Computed values

1. Ca3Rh(CN)3 [P63/m], temperature: 300: Boltzmann equation in r2SCAN mean lattice thermal conductivity at 300 K by the Boltzmann equation in r2SCAN 1.81 W/(m K)
2. NbO2Br2 [P-1], temperature: 300: Boltzmann equation in r2SCAN+rVV10 mean lattice thermal conductivity at 300 K by the Boltzmann equation in r2SCAN 2.10 W/(m K), mean width of the phonons, as a share of their frequency, in r2SCAN with dispersion forces at 300 K 5.1 %, share of the lattice thermal conductivity that is tunnelling between modes at 300 K by the Boltzmann equation in r2SCAN 10 %